wurtzite GaN (P63mc), Mn on Ga's site next to interstitial H, charge +1, spin 2, about Cs symmetry, nucleus: Ga with 4 N at 1.92 to 1.99 Å, 2.78 Å from the atom with the most spin by HSE06 (remark: the isotropic part lacks core polarization) → Fermi contact term for ⁶⁹Ga 12.4 MHz, axial hyperfine coupling constant b of ⁶⁹Ga (with A∥ = a + 2b) 0.98 MHz